Tl3Ca2NpSe6 in C2/m / r2SCAN+rVV10 / 4p-projected electron count per Se site in the occupied bands: 4.7 / Se 4p-band center vs. VBM (occupied states): -2.13 eV
trigonal AcO6ScTe in No. 149 / DFT (r2SCAN) / 5s-projected electron count per Te site in the occupied bands: 0.7 / Te 5s-band center vs. VBM (occupied states): -8.42 eV / 5p-projected electron count per Te site in the occupied bands: 1.2 / Te 5p-band center vs. VBM (occupied states): -4.67 eV / 2p-projected electron count per O site in the occupied bands: 4.9 / O 2p-band center vs. VBM (occupied states): -1.75 eV
tetragonal Al4Ni15Pd in No. 123 / DFT (r2SCAN) / 3d-projected electron count per Ni site in the occupied bands: 8.8 / occupied Ni 3d band center relative to the Fermi level: -2.07 eV / 4d-projected electron count per Pd site in the occupied bands: 9.3 / occupied Pd 4d band center relative to the Fermi level: -3.66 eV / 3p-projected electron count per Al site in the occupied bands: 2.4 / occupied Al 3p band center relative to the Fermi level: -4.36 eV
monoclinic MoNbSi4 in No. 3 / DFT (r2SCAN) / 4d-projected electron count per Nb site in the occupied bands: 4.7 / occupied Nb 4d band center relative to the Fermi level: -3.02 eV / 4d-projected electron count per Mo site in the occupied bands: 5.6 / occupied Mo 4d band center relative to the Fermi level: -3.11 eV / 3p-projected electron count per Si site in the occupied bands: 2.6 / occupied Si 3p band center relative to the Fermi level: -4.66 eV
Zr2Ni7 in C2/m / DFT (r2SCAN) / 4d-projected electron count per Zr site in the occupied bands: 3.2 / occupied Zr 4d band center relative to the Fermi level: -2.73 eV / 3d-projected electron count per Ni site in the occupied bands: 8.8 / occupied Ni 3d band center relative to the Fermi level: -1.99 eV
orthorhombic Co5La2Zn5 in No. 47 / DFT (r2SCAN) / 5d-projected electron count per La site in the occupied bands: 2.9 / occupied La 5d band center relative to the Fermi level: -2.52 eV / 4f-projected electron count per La site in the occupied bands: 0.2 / occupied La 4f band center relative to the Fermi level: -1.63 eV / 3d-projected electron count per Co site in the occupied bands: 7.8 / occupied Co 3d band center relative to the Fermi level: -2.36 eV
Ni8Ir2Ge in C2/m / DFT (r2SCAN) / 4p-projected electron count per Ge site in the occupied bands: 3.2 / occupied Ge 4p band center relative to the Fermi level: -4.92 eV
monoclinic CuHLiO5S in No. 11 / r2SCAN+U / 3d-projected electron count per Cu site in the occupied bands: 9.2 / Cu 3d-band center vs. VBM (occupied states): -3.20 eV / 1s-projected electron count per H site in the occupied bands: 0.3 / H 1s-band center vs. VBM (occupied states): -6.37 eV / 3p-projected electron count per S site in the occupied bands: 1.2 / S 3p-band center vs. VBM (occupied states): -6.40 eV